Calculated properties

formula; system; functional; remark; E(TS) − E(adsorbed reactants) [eV]; transition-state energy relative to the separated reactants [eV]; reverse barrier from the adsorbed products [eV]; overall activation energy (maximum energy increase from any state to any later state, including desorption) [eV]
α-cristobalite SiO2(101) with 4.9 single silanols per nm²; reaction O-H* + SnI4 → O-SnI3* + HI (first ligand exchange), 1.63 nm² cell; rev-vdW-DF2//r2SCAN+rVV10; r2SCAN+rVV10 missed its lab check on barriers; 1.11; 0.46; 0.35; 1.13